Computed values

Calculations on α-In2Se3-type AlInS2Se monolayer, atomic planes S/Al/Se/In/S from bottom to top (the polar form is the one with its fourfold metal below, uniform polarization reversal at fixed lattice, starting with the fourfold metal below and sixfold above, s is the path length over all atoms) with r2SCAN+rVV10 (remark: not checked against measurements) yield a middle-anion height above the mean metal plane at s = 0.36 Å of 0.24 Å, a middle-anion height above the mean metal plane at s = 0.72 Å of 0.21 Å, a middle-anion height above the mean metal plane at s = 1.09 Å of 0.17 Å, a middle-anion height above the mean metal plane at s = 1.45 Å of 0.10 Å, a middle-anion height above the mean metal plane at s = 1.81 Å of 0.03 Å and a middle-anion height above the mean metal plane at s = 2.19 Å of -0.06 Å. With DFT (r2SCAN), we obtain for an additional H atom in a-W4N (in one cell, at the highest saddle of the easiest endless path, with nearby atoms W 1.70, W 1.77, W 1.80 Å away, without zero-point energy) (remark: not checked against measurements; for H in metallic glasses such barriers are mostly above the measured ones; a learned potential made the glass) a permeation activation energy (per atom, referenced to gas-phase H2) of 0.75 eV and an Ea,diff of 0.91 eV.